First-principles data

[HSE] tetragonal Sc3Ru2Pt (P4/mmm): density of states within about 0.2 eV of the Fermi level = 0.348 states/eV per atom
[LDA (VWN)+SOC] cubic NbRh2 (Fd-3m): density of states within about 0.2 eV of the Fermi level = 1.438 states/eV per atom
[MN15-L] VTi3C2N2 (P4/mmm): density of states within about 0.2 eV of the Fermi level = 0.375 states/eV per atom
[r2SCAN+rVV10] WRuIr2 (I4/mmm): density of states within about 0.2 eV of the Fermi level = 0.621 states/eV per atom, mean Fermi velocity = 4.836 10⁵ m/s
[HSE] tetragonal TiTaGe (P4/nmm): density of states within about 0.2 eV of the Fermi level = 0.373 states/eV per atom
[DFT-LDA] TiF (R-3m) (remark: doubtful: the average over energy may be far from the value at the Fermi level itself, and can even change the other way): density of states within about 0.2 eV of the Fermi level = 0.338 states/eV per atom, mean Fermi velocity = 1.633 10⁵ m/s
[r²SCAN] trigonal MgLaPd2Ge2 (P-3m1): density of states within about 0.2 eV of the Fermi level = 0.508 states/eV per atom, Drude plasma energy (mean over directions) = 5.015 eV, Drude plasma energy (in the basal plane) = 5.384 eV, Drude plasma energy (along c) = 4.181 eV, resistivity times mean free path, ρλ (mean over directions) = 12.46 10⁻¹⁶ Ω m², resistivity times mean free path, ρλ (in the basal plane) = 10.85 10⁻¹⁶ Ω m²
[r2SCAN+D3(BJ)] tetragonal Ca2LaLu (P4mm): density of states within about 0.2 eV of the Fermi level = 1.185 states/eV per atom, mean Fermi velocity = 1.678 10⁵ m/s
[WC] orthorhombic ScGe (Cmcm): density of states within about 0.2 eV of the Fermi level = 0.518 states/eV per atom, mean Fermi velocity = 4.374 10⁵ m/s
[PBEsol+SOC] orthorhombic Ru4PtNi (Cmmm), on the lattice of Fe4PtNi: density of states within about 0.2 eV of the Fermi level = 0.845 states/eV per atom
[rMS-RPBEl] monoclinic HfZrMo2N4 (P2/m): density of states within about 0.2 eV of the Fermi level = 0.287 states/eV per atom
[TASK] orthorhombic TiCuAl6 (Cmmm): density of states within about 0.2 eV of the Fermi level = 0.625 states/eV per atom